Computed values

As2BaNi (space group Cmcm)
functional: r2SCAN
mass density: 6.64 g/cc
energy relative to competing phases: 33 meV per atom
cohesive energy E_c: 3.91 eV atom⁻¹
electronic density of states at the Fermi level N(E_F): 0.36 per eV per atom

CaThGe2 (space group Cmcm)
functional: r2SCAN
magnetic moment per atom: 0.00 Bohr magnetons per atom

AgCuSc2Sn2 (space group P-4m2)
functional: r2SCAN
magnetic moment per atom: 0.00 Bohr magnetons per atom

C8GeNb4Sc4Zr2 (space group R-3m)
functional: r2SCAN
mass density: 5.87 g/cc
energy relative to competing phases: 40 meV per atom
cohesive energy E_c: 7.00 eV atom⁻¹
electronic density of states at the Fermi level N(E_F): 0.36 per eV per atom

(10-10) NaSbSr surface (space group P-62m)
functional: r2SCAN
surface formation energy: 0.67 J/m^2

Ba3Nb32O56Zn (space group P1)
functional: r2SCAN
magnetic moment per atom: 0.00 Bohr magnetons per atom

(010) Ir2SbZn2 surface (space group Pcca)
functional: r2SCAN
surface formation energy: 0.99 J/m^2

C8Nb3Sc6 (space group P1)
functional: r2SCAN
magnetic moment per atom: 0.05 Bohr magnetons per atom

Ba5In3HfTa3O18 (space group C2/m)
functional: r2SCANh
magnetic moment per atom: 0.00 Bohr magnetons per atom

(211) B2O4Zn surface (space group I-4)
functional: r2SCAN
surface formation energy: 1.32 J/m^2

normal spinel Mg2O4Sn, gap: HSE06, wavelength: 589, thickness: 500
functional: an independent-particle absorption spectrum (r2SCAN, shifted to HSE06's gap)
calculated optical absorption edge minus bandgap: 0.00 eV
real refractive index (589 nm): 1.86
Δn(589 nm): 0.000

wurtzite-derived BeN2Si, start: r²SCAN
functional: G0W0 from r2SCAN
lowest direct E_g^QP (G0W0 from r2SCAN): 7.58 eV
minimum direct gap minus fundamental gap from G0W0 on top of r2SCAN: 0.18 eV

Bi2MnS4 (space group C2/m)
functional: r2SCAN+rVV10
atomic volume: 23.3 A^3/atom

(311) F4Hg3Zn surface (space group P2_1/c)
functional: r2SCAN+rVV10
remark: about 0.3 eV less on a face of like energy
semi-local DFT ionization potential (IP): 6.18 eV
semilocal EA: 4.80 eV

HfZr2N4 (space group I-42d)
functional: r2SCAN
mass density: 8.99 g/cc
energy relative to competing phases: 72 meV per atom
cohesive energy E_c: 7.03 eV atom⁻¹

Al13Pd7 (space group Cm)
functional: r2SCAN
magnetic moment per atom: 0.00 Bohr magnetons per atom

O6Pb4Ti (space group Cc)
functional: r2SCAN
modulus of elasticity in shear: 16 GPa
Young's modulus of elasticity: 41 GPa

β-Si2Th
functional: r2SCAN+rVV10
magnetic moment per atom: 0.00 Bohr magnetons per atom

Ac2Zn2O5 (space group Pnma)
functional: r2SCAN+U
modulus of elasticity in shear: 51 GPa
Young's modulus of elasticity: 135 GPa

(0001) TeZr surface (space group P-3m1)
functional: r2SCAN
surface formation energy: 0.06 J/m^2

Al3W (space group C2/m)
functional: r2SCAN
incompressibility: 154 GPa

CsK3Sn2Cl8 (space group P1)
functional: derived from HSE06, and from the study of self-trapping (r2SCAN+rVV10, with the carrier's self-interaction removed)
calculated band gap minus the self-trapped hole level depth: 1.70 eV

O6Rh3Y (space group P2_12_12_1)
functional: HSE06
calculated band gap with SOC: 2.74 eV

(01-12) AlIn2Ni2 surface (space group P-3m1), no spin
functional: PBEsol
WF: 4.68 eV

TaNiPd2 (space group I4/mmm)
functional: LDA
ΔE_f: -0.46 eV atom⁻¹

(001) BiRu4Zr3 surface (space group P4/mmm)
functional: RPBE
RPBE adsorption energy of N: -0.69 eV

BiInO3 (space group P-3)
functional: vdW-DF3-opt2
mass density: 8.67 g/cc

MnSi2 (space group I4/mmm)
functional: r2SCAN
atomic volume: 11.6 A^3/atom

CaO2Sr (space group P4/mmm)
functional: r2SCAN
mass density: 4.26 g/cc
energy relative to competing phases: 55 meV per atom
cohesive energy E_c: 5.43 eV atom⁻¹

(101) AsPd6Si surface (space group Pmc2_1)
functional: r2SCAN
surface formation energy: 1.32 J/m^2

BiAsO4 (space group P21/c)
functional: an optimally tuned hybrid (PBE-based)
tuned percentage of short-range HF exchange: 25.7 %
spread of the Wannier function used for tuning: 0.91 Å²

Li2Pt3 (space group P4_332), boron interstitial defect
functional: r2SCAN
binding energy E_b of one inserted B atom: 0.87 eV
relaxation volume of one B interstitial: 10.1 Å^3
change in total cell magnetisation on addition of one boron atom: 0.00 μ_B